Q: What does PET-OMat-S (machine-learned potential) give for a neutral Ge-on-Ru antisite in tetragonal MgLaRu2Ge2 (No. 99) (24-atom supercell, elemental reference states)?
A: The energy of formation is 1.64 eV.

Task: estimate the r2SCAN result for monoclinic BaCaRu3O10 (No. 8) (remark: doubtful).
Answer: volume per atom 13.4 Å³ per atom

Q: What does rMS-RPBEl give for the tetragonal MnFe2CoPt2(110) surface (No. 99) (7.4 Å thick film) (remark: doubtful)?
A: The work function φ is 4.63 eV.

Task: estimate the r2SCAN+D3(BJ) result for Cu2ZrSe3 (P21/m).
Answer: me* 0.56 m₀

Task: estimate the N12-SX result for trigonal Ca3Cu2Zn2P4 (No. 164).
Answer: theoretical largest gap near EF 0.581 eV and theoretical E_gap (HOMO-LUMO) 0.581 eV

Q: What does HSE06 give for rhombohedral VCoSi (No. 166)?
A: The theoretical largest gap near EF is 0.590 eV and the theoretical E_gap (HOMO-LUMO) is 0.590 eV.

Task: estimate the WC result for the (100) surface of Au3Ag2In (Pmmn) (7.2 Å film).
Answer: work function φ 4.73 eV

Q: What does r2SCAN give for the orthorhombic Ga5NP4(100) surface (No. 44) (7.4 Å thick film)?
A: The electron affinity χ is 3.91 eV.